{"formula": "mixed OH- and H-terminated Si(100)-(2×1), one of each on every dimer, OH all on one side of the dimer row", "case": "reaction O-H* + MoO2Cl2 → O-MoO2Cl* + HCl (first ligand exchange), 1.18 nm² cell", "xc": "transition-state theory on HSE06-D3(BJ)//r2SCAN+rVV10", "remark": "r2SCAN+rVV10 missed its lab check on barriers", "log10 of the reaction rate per free site in s⁻¹ from the gas at 1 Torr and 200 °C": 3.7, "log10 of the reaction rate per free site in s⁻¹ from the gas at 1 Torr and 300 °C": 3.1, "log10 of the reaction rate per free site in s⁻¹ from the gas at 1 Torr and 400 °C": 2.7, "log10 of the rate constant in s⁻¹ from the adsorbed state at 100 °C": 4.4, "log10 of the rate constant in s⁻¹ from the adsorbed state at 200 °C": 6.2, "log10 of the rate constant in s⁻¹ from the adsorbed state at 300 °C": 7.4}
{"formula": "hydroxylated α-cristobalite SiO2(101) with 4.9 single silanols per nm²", "case": "etch step (*O)SiF3 + H2O(g) → *OH + SiF3(OH)(g) (H2O breaking the last Si-O back bond; once the site has reacted with 2 HF), 1.63 nm² cell", "xc": "transition-state theory on r2SCAN+rVV10", "remark": "this method missed its lab check on barriers", "log10 of the reaction rate per free site (s⁻¹) from the gas at 1 Torr and 25 °C": -8.6, "log10 of the reaction rate per free site (s⁻¹) from the gas at 1 Torr and 250 °C": -4.2, "log10 of the reaction rate per free site (s⁻¹) from the gas at 1 Torr and 600 °C": -1.8, "log10 of the rate constant (s⁻¹) from the adsorbed state at 25 °C": -8.1, "log10 of the rate constant (s⁻¹) from the adsorbed state at 250 °C": 0.7, "log10 of the rate constant (s⁻¹) from the adsorbed state at 600 °C": 5.5}